First-principles data

formula & space group & case & theory & remark & result \\
\hline
CSi$_{7}$ & #160 & (11$\bar{2}$0) surface plane, d$_{slab}$ = 3.7 Å & DFT (PBEsol) & - & mean nearest-neighbour distance 2.101 Å; film thickness measured between the outermost atomic centers 2.582 Å; minimum interatomic distance 1.805 Å \\
Mg3Zn2O5 & Immm & (010) surface, 4.2 Å film & DFT (PBEsol) & - & mean nearest-neighbour distance 2.106 Å; film thickness measured between the outermost atomic centers 2.245 Å; minimum interatomic distance 2.095 Å \\
LaBiO$_{2}$I$_{2}$ & - & tin-for-bismuth substitution (SnBi) in a sheet, 1 out of 4 & DFT (PBEsol) & doubtful: it includes the strain energy of another functional's geometry & substitutional energy 0.53 eV \\
CuGaSTe & R3m & (11-20) surface, 6.0 Å film & AM05 & - & valence band maximum below the vacuum level 4.80 eV \\
Al2GaP2As & Imm2 & - & PBEsol+D3(BJ) & - & calculated E$_{gap}$ 1.32 eV \\
m-hafnium oxide & - & (001) surface plane, d$_{slab}$ = 5.2 Å & RPBE & doubtful: it includes the strain energy of another functional's geometry & specific surface energy 0.97 J/m² \\
ordered Hf$_{0.5}$Zr$_{0.5}$Ge$_{0.5}$Si$_{0.5}$O$_{4}$ & #82 & - & DFT (PBEsol) & doubtful & harmonic mean of the directional hole effective masses 1.458 m0 \\
palladium tetrafluoride & #109 & cobalt-for-palladium substitution (CoPd), 1 out of 6 & DFT (PBEsol) & - & cell spin magnetic moment 1 μ_B; largest local spin magnetic moment μ$_{spin}$ 0.619 μ_B \\